Calculated properties

crystal  symmetry  system  method  remark  lowest stable charge [e]
monoclinic HfO2  P21/c  Ca on Hf's site next to Ta on Hf's site  DFT-HSE06  shallow levels aren't counted  -3
ordered Hf0.5Zr0.5O2  #7  complex formed by W on the Hf site and Al on the Zr site (WHf–AlZr), ordered alloy  DFT-HSE06  some electrons of Al_Zr–W_Hf(-4) may be the host's own; shallow levels aren't counted  -4